First-principles data

Pd3In (Pm-3m, no. 221), Bi substitutional on In, 1 in 8 by DFT (r2SCAN) (remark: doubtful) -> substitution energy 0.65 eV
LiYBr4 (P2/m, no. 10) by rev-vdW-DF2 -> volume 29.2 Å³/atom
Ta2VO6 (P-31m, no. 162), (11-20)-oriented surface, 7.7 Å film by DFT (r2SCAN) -> mean distance to the nearest neighbour 1.941 Å, distance between the film's outermost nuclei 7.136 Å, shortest distance between two atoms 1.858 Å
Mg4CuO5 (I4/mmm, no. 139), (110)-oriented surface, 8.4 Å film by hybrid DFT (HSE06) (remark: doubtful: it includes the strain energy of another functional's geometry) -> surface energy 0.78 J/m2
BaAg2SiSTe3 (P1, no. 1), Bi substitutional on Te (site 3 of 3), 16.7% Bi by mBEEF (remark: doubtful) -> net spin moment of the cell 0.076 μB, largest spin moment on one atom 0.017 μB
Sr2Zn2Sb2O (P63/mmc, no. 194), Al substitutional on Zn, 1 in 12 by hybrid DFT (HSE06) (remark: doubtful: it includes the strain energy of another functional's geometry) -> substitution energy 0.24 eV
Rb4BeP2, (11-20) film, about 9 Å thick (on the ordered crystal's own axes), with Sn for the outermost Be by vdW-DF3-opt1 (remark: doubtful: the gap is so narrow that the bands may be crossed or inverted) -> theoretical band gap 0.11 eV
Sc2Ag2Al (Cmmm, no. 65), (110)-oriented surface, 8.4 Å film by OFR2 (remark: doubtful: it includes the strain energy of another functional's geometry) -> surface energy 1.54 J/m2